Q: What does r²SCAN+rVV10 give for AlPtCaSr (#160)?
A: The formation enthalpy is -0.7 eV atom⁻¹.

Task: estimate the r²SCAN+rVV10 result for Rb2PaCl6 (P-3m1).
Answer: formation enthalpy -2.4 eV atom⁻¹